DFT results

We ran r²SCAN+D3(BJ) on C₁₀H₆I₆N₂O₂ (P1̄) and found that its directionally averaged hole effective mass (harmonic mean) is 2.726 m₀.
When Ca2MgHgAs4 (I-4m2) is calculated with MACE-MPA-0 (machine-learned potential), the formation energy from the elements is -0.6 eV atom⁻¹.
When Zn₂SiO₄-II is calculated with TPSS (remark: doubtful), the directionally averaged hole effective mass (harmonic mean) is 2.753 m₀.
When Cd₂SnPb₂Te₅ (R3m) is calculated with DFT (PBEsol), the formation energy from the elements is -0.3 eV atom⁻¹.
We ran SevenNet-0 (machine-learned potential) on Pd₁₂Mn₃Nb (P4/mmm) and found that its lowest Γ-point phonon frequency excluding acoustic modes (imaginary reported as negative) is 45.71 cm⁻¹.
When AgNi₃Al₄ (P4̄m2) (uniaxially strained by -0.8% along [001]) is calculated with EAM (force field), the V/N is 15 Å3/atom.
When RhBaPO₆ (P3̄1c) is calculated with r2SCAN meta-GGA, the mass density is 5.033 g/cm³, the average nearest-neighbor distance is 1.841 Å, the a-axis length is 4.934 Å, the cell length c is 11.49 Å and the average P-site bond length (6 nearest neighbors) is 1.705 Å.
We ran HSE06 hybrid DFT on BiKCl₆ (R3̄m) and found that its computed band gap Eg is 1.8 eV.